{"formula": "Ti3NSe", "sg": "#63", "case": "Te at the Se position (Te_{Se}), 1 in 6", "xc": "MS-PBEl", "remark": "doubtful: it includes the strain energy of another functional's geometry", "ΔE_sub [eV]": 1.31}
{"formula": "Fe4ZnGa", "sg": "C2/m", "case": "(100) surface, 3.5 Å film", "xc": "r2SCAN", "surface energy per unit area [J/m2]": 2.41}
{"formula": "Co5NiAl6", "sg": "P2/m", "case": "(100) surface, 12.0 Å film", "xc": "HSE06", "D(E) averaged from about 0.2 eV below to about 0.2 eV above EF [states/eV per atom]": 0.259}
{"formula": "modified-fluorite ruthenium oxide", "case": "Pt at the Ru position (Pt_{Ru}), 1 in 8", "xc": "HSE06", "ΔE_sub [eV]": 1.44}
{"formula": "YGaAl6N8", "sg": "#111", "case": "neutral Cu in an interstitial position (Cu_{i}), 32-atom cell", "xc": "LDA", "remark": "doubtful", "net magnetic moment of the simulation cell (spin only) [μB]": 0.001, "largest on-site spin moment [μB]": 0.000}
{"formula": "SnGe2SiSe8", "sg": "#3", "case": "Sb at the Se position (Sb_{Se}) (next to 1 Si and 1 Sn), 1 in 16", "xc": "r2SCAN", "ΔE_sub [eV]": 1.59}
{"formula": "TaRu2Ge", "case": "(100) film, about 8 Å thick (on the ordered crystal's own axes)", "xc": "optB88-vdW", "work function [eV]": 4.72}
{"formula": "Sc3RhAu2", "sg": "#123", "xc": "r2SCAN", "ΔEf [eV atom⁻¹]": -0.93}
{"formula": "Sc2Bi2Sb2Te9", "sg": "#8", "case": "two-dimensional crystal, 1 layer", "xc": "vdW-DF-cx", "ionisation energy [eV]": 5.15}
{"formula": "LiNbFeSn", "sg": "#216", "xc": "SevenNet-l3i5+D3(BJ) (machine-learned potential)", "B0 [GPa]": 192}
{"formula": "LiTlSe2 (110) surface", "sg": "#122", "case": "4.2 Å film", "xc": "r2SCAN", "surface energy per unit area [J/m2]": 0.30}
{"formula": "Zr8Ir3Rh3Co2", "sg": "#8", "xc": "r2SCAN+rVV10", "D(E) averaged from about 0.4 eV below to about 0.4 eV above EF [states/eV per atom]": 0.611, "energy of mixing ΔE_mix (reference states: Zr4Rh3Co and Zr4Ir3Co, both in space group Pm) [meV/atom]": -10.07}
{"formula": "Mn3Pd4Zn", "sg": "I4/mmm", "case": "In substituting for Zn, 1 in 4", "xc": "r2SCAN", "ΔE_sub [eV]": 0.08}
{"formula": "LaRhGe (010) surface", "sg": "#12", "case": "8.8 Å film", "xc": "HSE06", "work function [eV]": 3.62}
{"formula": "SrHN (110) surface", "sg": "#107", "case": "13.2 Å film", "xc": "r2SCAN+SOC", "electron affinity (EA) [eV]": 0.99}
{"formula": "HfAs", "sg": "#160", "xc": "rev-vdW-DF2", "D(E) averaged from about 0.4 eV below to about 0.4 eV above EF [states/eV per atom]": 0.288}
{"formula": "Sc3Se", "sg": "#63", "xc": "r2SCAN", "average volume per atom [Å³ per atom]": 21.3}
{"formula": "TeSe2", "sg": "#12", "case": "two-dimensional crystal, 1 layer", "xc": "r2SCAN+D3(BJ)", "hole conductivity effective mass (directional harmonic mean) [mₑ]": 0.491}
{"formula": "NbCoP", "sg": "Pnma", "case": "(100) surface, 6.1 Å film", "xc": "r2SCAN", "D(E) averaged from about 0.2 eV below to about 0.2 eV above EF [states/eV per atom]": 0.819}
{"formula": "Mn6Al11Tl", "sg": "P-1", "case": "far pair", "xc": "r2SCAN", "remark": "not the ground state", "d_min(Tl–Tl) [angstrom]": 4.587}
{"formula": "Cd5Hg2Se7", "sg": "#1", "case": "neutral Hg self-interstitial (Hg_{i}), 28-atom cell", "xc": "r2SCAN", "theoretical widest band gap in the vicinity of the Fermi level [eV]": 0.217, "theoretical gap between the highest occupied and lowest unoccupied levels [eV]": 0.217}
{"formula": "TaNb2Co9", "sg": "R-3m", "case": "(0001) surface, 18.5 Å film", "xc": "SOGGA", "net magnetization [μB per atom]": 0.25}
{"formula": "Ru2Co5", "sg": "#166", "xc": "r2SCAN", "net magnetization [μB per atom]": 1.42}
{"formula": "TaAlB (100) surface", "sg": "#63", "case": "6.6 Å film", "xc": "PBEsol", "surface energy per unit area [J/m2]": 3.04}